At the B3LYP level, SiS2 (space group P4_2/nmc) shows a calculated smallest direct gap of 3.427 eV.